Calculated properties

formula; space group; case; theory; remark; result
ordered Sc0.25Ga0.25Al0.5N; No. 156; Al-site Zn (site 1 of 2), 1 in 8; DFT-PBEsol; -; "unit-cell edge length a 3.235 angstrom; c-axis length 10.30 angstrom; average bond length at the dopant site (4 nearest neighbors) 2.025 angstrom; relative change in volume per atom 0.607 %"
AlS; -; Cd substituting for Al in a sheet, 1 in 18; DFT (LDA); -; maximum local spin moment 0.266 Bohr magnetons
CdI2-type iron(II) iodide; -; neutral Fe vacancy, 27-atom cell; DFT (LDA); -; "density of electronic states g(E) within roughly 0.4 eV on either side of the Fermi level 1.013 states/eV per atom; spin polarization P close to the Fermi level -80.04 %; net magnetic moment of the simulation cell (spin only) 33.97 Bohr magnetons; maximum local spin moment 3.515 Bohr magnetons"
Si4GeC3; No. 215; -; DFT-PBEsol; -; incompressibility 158 GPa
(010)-oriented Sn2Ge4Se3Te3 surface; No. 8; 12.5 Å film; SevenNet-l3i5 (machine-learned potential); -; surface energy γ 0.23 J m⁻²
(100)-oriented MgCuSe2 surface; No. 31; 8.0 Å film; DFT-PBEsol; -; electron work function 5.83 eV
Ti2Mo3; -; (100) slab, about 13 Å thick ({211} on the underlying cubic axes), with Nb for the outermost Ti; DFT-PBEsol; doubtful; density of electronic states g(E) within roughly 0.2 eV on either side of the Fermi level 0.819 states/eV per atom
ordered ZrGe0.5Si0.5O4; No. 115; -; DFT-HSE06; -; "calculated largest energy gap near the Fermi level 6.267 eV; calculated electronic gap between occupied and empty levels 6.267 eV"
(10-10)-oriented PtCuSn2 surface; No. 164; 10.6 Å film; DFT (LDA); -; "mean nearest-neighbor separation 2.612 angstrom; geometric slab thickness excluding atomic radii 9.218 angstrom; separation of the closest pair of atoms 2.572 angstrom"
BiSb3Te6; -; neutral Sb-on-Te antisite (site 3 of 6) in a sheet, 20-atom cell, from the pure elements; DFT-PBEsol; -; E_form 1.04 eV
(11-20)-oriented titanium monosulfide surface; No. 187; 6.4 Å film; DFT-PBEsol; -; electron work function 3.78 eV
SnSSe; No. 6; free-standing 2D crystal, 2 layers; r2SCAN+D3(BJ); -; cleavage energy 0.30 J m⁻²
Pt3Au2Cu; C2/m; (100) surface, 4.2 Å film; MACE-MPA-0 (machine-learned potential); -; surface energy γ 1.45 J m⁻²
Zr3WO8; No. 1; -; DFT-PBEsol; -; mean bond length at the W site for 7-fold coordination 2.074 angstrom
(11-20)-oriented BAlP2 surface; No. 160; 3.5 Å film; MACE-MPA-0 (machine-learned potential); -; surface energy γ 0.46 J m⁻²
ordered InGa0.5Al0.5O3; No. 187; -; HSE03; -; "calculated largest energy gap near the Fermi level 3.003 eV; calculated electronic gap between occupied and empty levels 3.003 eV"